cupromolybdite (Cu3Mo2O9) | DFT-r2SCAN | mass per unit volume 4.51 g/cm3 | energy above the convex hull of competing phases 10 meV atom⁻¹ | cohesion energy 4.98 eV atom⁻¹
monoclinic Y4Mg3Pt2 (P2/m, #10) | DFT-r2SCAN | mass per unit volume 5.97 g/cm3 | energy above the convex hull of competing phases 47 meV atom⁻¹ | cohesion energy 4.34 eV atom⁻¹ | total density of states (TDOS) at EF 0.69 per eV per atom
Sc2Ni21B6 (Fm-3m) | DFT-r2SCAN | mass per unit volume 8.04 g/cm3 | energy above the convex hull of competing phases -12 meV atom⁻¹ | cohesion energy 5.29 eV atom⁻¹ | total density of states (TDOS) at EF 0.51 per eV per atom
tetragonal Ta4Co4Si7 (I4/mmm, #139) | DFT-r2SCAN | mass per unit volume 10.04 g/cm3 | energy above the convex hull of competing phases -5 meV atom⁻¹ | cohesion energy 6.14 eV atom⁻¹ | total density of states (TDOS) at EF 0.43 per eV per atom
monoclinic Ag2CdSiSe3S (Pc, #7) | r2SCAN+rVV10 | mass per unit volume 5.32 g/cm3 | energy above the convex hull of competing phases 21 meV atom⁻¹ | cohesion energy 3.42 eV atom⁻¹
hexagonal Nb3AlC2 (P63/mmc, #194) | DFT-r2SCAN | mass per unit volume 6.79 g/cm3 | energy above the convex hull of competing phases 12 meV atom⁻¹ | cohesion energy 6.99 eV atom⁻¹ | total density of states (TDOS) at EF 0.24 per eV per atom
monoclinic CrZrTe4 (P2/m, #10) | rev-vdW-DF2 | mass per unit volume 6.53 g/cm3 | energy above the convex hull of competing phases 38 meV atom⁻¹ | total density of states (TDOS) at EF 0.44 per eV per atom
orthorhombic Ba2TiS4 (Pnma, #62) | r2SCAN+rVV10 | mass per unit volume 3.92 g/cm3 | energy above the convex hull of competing phases -5 meV atom⁻¹ | cohesion energy 5.24 eV atom⁻¹
tetragonal Ga4GeSb2Te (I-4, #82) | DFT-r2SCAN | mass per unit volume 5.42 g/cm3 | energy above the convex hull of competing phases 5 meV atom⁻¹ | cohesion energy 3.06 eV atom⁻¹
hexagonal SrPd5 (P6/mmm, #191) | DFT-r2SCAN | mass per unit volume 9.24 g/cm3 | energy above the convex hull of competing phases -12 meV atom⁻¹ | cohesion energy 4.10 eV atom⁻¹ | total density of states (TDOS) at EF 0.87 per eV per atom; vs experiment: density = 9.266 g/cm³ (Cu5Ca type)
orthorhombic Rb16CoFe15F48 (Fmmm, #69) | r2SCAN+U | mass per unit volume 4.53 g/cm3 | energy above the convex hull of competing phases 0 meV atom⁻¹
orthorhombic Sr2Cu5Al5 (Amm2, #38) | DFT-r2SCAN | mass per unit volume 4.76 g/cm3 | energy above the convex hull of competing phases 40 meV atom⁻¹ | cohesion energy 3.70 eV atom⁻¹ | total density of states (TDOS) at EF 0.33 per eV per atom
Sc3Co2Ga9 (Immm) | DFT-r2SCAN | mass per unit volume 6.63 g/cm3 | energy above the convex hull of competing phases 32 meV atom⁻¹ | cohesion energy 3.85 eV atom⁻¹ | total density of states (TDOS) at EF 0.19 per eV per atom
orthorhombic Mn5GeSi2 (Cmcm, #63) | r2SCAN+rVV10 | mass per unit volume 6.48 g/cm3 | energy above the convex hull of competing phases 4 meV atom⁻¹ | cohesion energy 4.21 eV atom⁻¹ | total density of states (TDOS) at EF 0.33 per eV per atom
rhombohedral BaPb3Bi (R3m, #160) | DFT-r2SCAN | mass per unit volume 8.30 g/cm3 | energy above the convex hull of competing phases 91 meV atom⁻¹ | cohesion energy 2.91 eV atom⁻¹ | total density of states (TDOS) at EF 0.54 per eV per atom
monoclinic Sm2Fe4Co13 (C2/m, #12) | DFT-r2SCAN | mass per unit volume 8.65 g/cm3 | energy above the convex hull of competing phases 42 meV atom⁻¹ | total density of states (TDOS) at EF 0.68 per eV per atom
MgTi4Co5 (P4/mmm) | r2SCAN+rVV10 | mass per unit volume 6.37 g/cm3 | energy above the convex hull of competing phases 12 meV atom⁻¹ | cohesion energy 4.96 eV atom⁻¹ | total density of states (TDOS) at EF 0.46 per eV per atom
triclinic Co3Cr4(PO4)6 (P-1, #2) | r2SCAN+U | mass per unit volume 3.96 g/cm3 | energy above the convex hull of competing phases -8 meV atom⁻¹
triclinic Ca16Mg7CrBi16 (P1, #1) | r2SCAN+rVV10 | mass per unit volume 5.69 g/cm3 | energy above the convex hull of competing phases 18 meV atom⁻¹ | cohesion energy 3.18 eV atom⁻¹ | total density of states (TDOS) at EF 0.06 per eV per atom
monoclinic Mn16TeO31 (Cm, #8) | r2SCAN+U | mass per unit volume 5.18 g/cm3 | energy above the convex hull of competing phases 118 meV atom⁻¹ | total density of states (TDOS) at EF 0.15 per eV per atom
tetragonal MnCuAl2 (P4/mmm, #123) | DFT-r2SCAN | mass per unit volume 5.39 g/cm3 | energy above the convex hull of competing phases -2 meV atom⁻¹ | cohesion energy 3.86 eV atom⁻¹ | total density of states (TDOS) at EF 0.30 per eV per atom
orthorhombic SrAu2Al5 (Immm, #71) | DFT-r2SCAN | mass per unit volume 6.57 g/cm3 | energy above the convex hull of competing phases 14 meV atom⁻¹ | cohesion energy 3.82 eV atom⁻¹ | total density of states (TDOS) at EF 0.26 per eV per atom
ilmenite-type MgGeO3 | DFT-r2SCAN | mass per unit volume 4.96 g/cm3 | cohesion energy 5.16 eV atom⁻¹; vs experiment: density = 4.97 g/cm³ (ilmenite)
orthorhombic La2ZrO5 (Pnma, #62) | DFT-r2SCAN | mass per unit volume 5.65 g/cm3 | energy above the convex hull of competing phases 23 meV atom⁻¹ | cohesion energy 7.21 eV atom⁻¹
LaFeTeO6 (P312) | r2SCAN+U | mass per unit volume 5.67 g/cm3 | energy above the convex hull of competing phases -24 meV atom⁻¹
orthorhombic GdV2O4 (Pnma, #62) | DFT-r2SCAN | mass per unit volume 7.02 g/cm3 | energy above the convex hull of competing phases 44 meV atom⁻¹ | cohesion energy 6.46 eV atom⁻¹
rhombohedral Ti8Al24C (R3m, #160), ISPIN = 1 | DFT-r2SCAN | mass per unit volume 3.41 g/cm3 | cohesion energy 4.28 eV atom⁻¹ | total density of states (TDOS) at EF 0.484 per eV per atom
orthorhombic LaNi3B (Imma, #74) | r2SCAN+rVV10 | mass per unit volume 7.64 g/cm3 | energy above the convex hull of competing phases -31 meV atom⁻¹ | cohesion energy 5.48 eV atom⁻¹ | total density of states (TDOS) at EF 0.53 per eV per atom
Ba2Si (Pnma) | DFT-r2SCAN | mass per unit volume 4.34 g/cm3 | energy above the convex hull of competing phases -41 meV atom⁻¹ | cohesion energy 3.36 eV atom⁻¹
rhombohedral Bi3Se4 (R-3m, #166) | r2SCAN+D4 | mass per unit volume 7.62 g/cm3 | energy above the convex hull of competing phases 78 meV atom⁻¹ | total density of states (TDOS) at EF 0.38 per eV per atom
zincblende GeSi | DFT-r2SCAN | mass per unit volume 3.92 g/cm3 | energy above the convex hull of competing phases 13 meV atom⁻¹ | cohesion energy 4.26 eV atom⁻¹
cubic Ru16GaSi15 (Fm-3m, #225) | DFT-r2SCAN | mass per unit volume 8.81 g/cm3 | energy above the convex hull of competing phases 5 meV atom⁻¹ | cohesion energy 6.07 eV atom⁻¹ | total density of states (TDOS) at EF 0.13 per eV per atom